Calculated properties

formula, symmetry, system, functional, remark, result
wurtzite AlN, P63mc, "Ti on Al's site, charge -1, spin 1, about C3v symmetry, nucleus: Al with 4 N at 1.85 to 1.92 Å, 2.93 Å from the atom with the most spin, mean of 3 alike", hybrid DFT (HSE06), the isotropic part lacks core polarization, ²⁷Al Fermi contact coupling A_iso 7.03 MHz; b(²⁷Al) = (A_∥ − A_iso)/2 0.37 MHz
α-cristobalite SiO2(101) with a single-silanol density of 4.9 nm⁻², -, "band of the symmetric N-C stretch of CH3 bonded to N (3 modes per cell) at the reacting site after the step Hf-O-H* + Hf(NMe2)4 → Hf-O-Hf(NMe2)3* + HNMe2 (earlier: HfCl4 binds at O-H and loses Cl as HCl, then H2O replaces the grafted group's Cl with OH, releasing HCl (three times)), 1.6 nm² per periodic cell", r2SCAN+rVV10, such values missed their lab check in r2SCAN+rVV10; the product may have lower forms, lowest harmonic frequency in the band 937 cm^-1; harmonic frequency ω of the band's highest-frequency mode 982 cm^-1
amorphous indium gallium zinc oxide with an atomic ratio of In:Ga:Zn = 1:3:6, -, "Ga atom (bonded to 5 O; to 4 O without the defect; 3.80 Å from the defect) at interstitial H (charge -1; as H on metal; nearest metals Zn at 1.6 Å, Zn at 1.7 Å, Zn at 2.9 Å, Zn at 3.1 Å and Zn at 3.2 Å)", LAK on r2SCAN geometries, such values missed their lab check; a learned potential made the glass; usually not the lowest form at this charge; includes a lasting rearrangement of the glass, ⁷¹Ga quadrupolar coupling constant C_Q 15.7 MHz
monoclinic HfO2, P21/c, "Ba on Hf's site next to Ta on Hf's site, charge -2, spin 1/2, about C1 symmetry, nucleus: Hf with 7 O at 2.05 to 2.25 Å, 3.49 Å from the atom with the most spin", r2SCAN on HSE06 geometries, hardly checked against measurements for such a metal; the isotropic part lacks core polarization, isotropic hyperfine coupling constant of ¹⁷⁷Hf 5.27 MHz; ¹⁷⁷Hf anisotropic hyperfine parameter b (A∥ = a + 2b) -0.24 MHz
single tungsten adatom on Ta(110) whose surface layer is a quarter Cr, -, -, DFT (PBEsol), the added element's arrangement is assumed, nearest-neighbor Ta distance at the saddle point of the minimum-barrier hop 2.40 Å; elevation above the unadsorbed surface's outermost atom at the activated state of the easiest hop 1.79 Å; Bader partial charge at the lowest-barrier hop's transition state -0.46 e; unsigned Hirshfeld spin moment of the adatom in the transition state for the easiest hop 0.21 μB
8-formula-unit perovskite BaTiO3 cell containing 1 Ca in place of Ti and 1 vacant O site, -, "most favorable arrangement found, cell and ions relaxed, space group P1, pseudo-cubic axes with a ≤ b ≤ c, monodomain fixed-strain response at 0 K", DFT (PBEsol), "the same calculation in r2SCAN+rVV10 missed its lab check; a very soft mode makes the permittivity uncertain along one axis; functionals give different space groups; the cell is polar, so this may be a frozen ferroelectric's response", largest principal static dielectric constant 216
β-silicon carbide, -, "point defect Au_Si, 3C polytype, charge +2, spin 1/2, about C3v symmetry, nucleus: C with 4 Si at 1.88 to 1.89 Å, 6.38 Å from the atom with the most spin, mean of 3 alike", hybrid DFT (HSE06), -, isotropic ¹³C hyperfine coupling constant 7.21 MHz; axial component b of the carbon-13 hyperfine tensor (A∥ = a + 2b) 1.97 MHz; net spin within the atom's Voronoi cell 0.018 electrons; s-orbital spin population in the atom's PAW sphere 0.001 electrons; p-orbital spin population in the atom's PAW sphere 0.010 electrons
reaction Al(N(CH3)2)3* → Al(N(CH3)2)2* + N(CH3)2* on Al/Ni-terminated NiAl(110) precovered with 1.2 iPr-amd per nm², -, "1.64 nm² cell, iPr-amd: N,N'-diisopropylacetamidinate", harmonic transition-state theory on r2SCAN+rVV10//rev-vdW-DF2, "the same calculation in rev-vdW-DF2 missed its lab check on clean surfaces' barriers; any barrier to entering the layer is left out; may be too fast, as any rise to the separated fragments isn't counted", "log₁₀ of the reaction probability per gas-surface collision at 300 °C, without blocking by the layer 0.0"
β-Si3N4 (10-10) surface without adsorbates, -, "surface Si atom (bonded to 3 N, and to O of the adsorbate; 0.2 Å above the adsorbate-free surface's top heavy atom) beside intact adsorbed MeOH, at a coverage of 0.76/nm²", HSE06 ΔSCF on r2SCAN+rVV10 geometries, "its lab check passed, but had no case like this", "Si 2p3/2 BE (vs. E_vac of the adsorbate-free surface, one-point calibration to experiment) 108.49 eV; ΔE_B(Si 2p3/2) relative to the substrate line 1.06 eV"
H2O* → OH* + H* on Mo(321) precovered with 6.3 I/nm², -, slab cell with a surface area of 1.11 nm², harmonic transition-state theory on r2SCAN+rVV10//rev-vdW-DF2, the same calculation in rev-vdW-DF2 missed its lab check on clean surfaces' barriers, "log10(k_1/s⁻¹), forward step, T = 200 °C 9.3; log10(k_1/s⁻¹), forward step, T = 300 °C 9.8; log10(k_1/s⁻¹), forward step, T = 400 °C 10.2; lg(k_rev/s⁻¹) at 300 °C, site-normalised, unit coverages -1.8"
wurtzite-structured Ga0.67Sc0.33N(0001) thin film with zirconium-terminated ZrB2(0001) top and bottom electrodes shorted together, -, "8 cation planes thick, ordered alloy with zigzag chains of the rarer cation, AlB2-type ZrB2 strained to fit the film, single domain, at the interface that the polarization points away from", r2SCAN+rVV10, not checked against measurements; an interface reacted, "interfacial Sc–Zr contact density (Sc in the film, Zr in the electrode) 10.6 per nm²; minimum Sc(film)–Zr(electrode) interatomic distance d_min 3.10 Å; avg. contact length, film Sc to electrode Zr 3.11 Å"
In-Zn-O in the amorphous phase (In:Zn at. ratio 2:1), -, "O vacancy with one H 3.3 Å away (charge 0; as H on metal; the missing O was bonded to 1 In and 2 Zn; the metals nearest to the vacant site are In at 2.0 Å, In at 2.0 Å, In at 2.6 Å, In at 2.7 Å and In at 3.8 Å)", DFT (r2SCAN), not checked against measurements; a learned potential made the glass; it may ionize in a larger cell; this form is never the stable one in HSE06, "rms width of the whole ESR spectrum from In, Ga and H hyperfine coupling 227.8 mT; standard deviation σ of the entire In, Ga and H hyperfine pattern in ESR after removing the nucleus with the largest contribution 134.5 mT; participation ratio P of the spin distribution (~170-atom cell, whole cell = 1) 0.068"